First-principles data

PBE0-D3(BJ)//ωB97X-D3(BJ) run on the gas-phase dissociative ionization e⁻ + MoBr2(CO)4 → MoBr2(CO)3⁺ + CO + 2 e⁻ (remark: not checked against measurements) finished: thermochemical threshold energy at 0 K = 9.42 eV
r2SCAN + T-matrix and Boltzmann transport run on 3C-SiC (F4̄3m, No. 216), W at the C position (W_C), charge state +4, off-site W (interstitial–vacancy-like), free-carrier scattering neglected, defect concentration 1×10²⁰ cm⁻³ (remark: this method missed its lab check on dopants that give free carriers; the defect's scattering is probably a little low; may not be converged in the phonon mesh) finished: lattice thermal conductivity at 300 K (free paths limited by boundaries to 20 nm) = 22.4 W/(m K), lattice thermal conductivity at 300 K (free paths limited by boundaries to 100 nm) = 37.2 W/(m K), lattice thermal conductivity at 300 K (free paths limited by boundaries to 1000 nm) = 49.0 W/(m K)